Calculated properties

Compound	Space group	Theory	Remark	Dominant Raman peak position (shifts > 50 cm⁻¹) [cm^-1]
NdTcB2O8	P-1, No. 2	r2SCAN+rVV10	with a line 100% as strong at 917 cm⁻¹	1007